First-principles data

When CdB2ZrO6 in R-3, no. 148 (under biaxial strain of +2% in the (0001) plane) is calculated with rVV10, the electron effective mass m* is 0.63 m_0.
We ran rVV10 on WMoSTe3 in P3m1 (-2.4% uniaxial strain along [1-100]) (remark: doubtful: the gap is so narrow that the bands may be inverted) and found that its electron effective mass m* is 0.87 m_0.
We ran DFT-LDA on sodium monosulfide in P6_3/mmc, no. 194 (at p = 8 GPa) and found that its electron effective mass m* is 0.25 m_0.
We ran r2SCAN meta-GGA on InAlN2 in Cm, no. 8 (+2.4% [010] uniaxial strain) and found that its electron effective mass m* is 0.19 m_0.
When PbSrF4 in R-3m, no. 166 is calculated with optB88-vdW, the electron effective mass m* is 0.60 m_0.
When cubic caesium tin bromide (at p = 0.5 GPa) is calculated with DFT (PBE), the electron effective mass m* is 0.12 m_0.
When SrPbSnTiO6 in I-4, no. 82 (under biaxial strain of +1.5% in the (100) plane) is calculated with DFT-LDA (remark: doubtful), the electron effective mass m* is 0.60 m_0.
We ran r²SCAN+D3(BJ) on titanium(IV) bromide in C2/c, no. 15 (under biaxial strain of -1.2% in the (001) plane) and found that its electron effective mass m* is 4.41 m_0.
When Ca2TiZrO6 in P4/mcc, no. 124 is calculated with DFT (PBEsol) (remark: doubtful), the electron effective mass m* is 1.07 m_0.
We ran PBE+D3(BJ) on In3GaSe2S2 in P3m1, no. 156 and found that its electron effective mass m* is 0.13 m_0.
When GaY5N6 in Amm2, no. 38 is calculated with r2SCAN meta-GGA, the electron effective mass m* is 0.32 m_0.
We ran r2SCAN meta-GGA on SnC in P63mc and found that its electron effective mass m* is 0.09 m_0.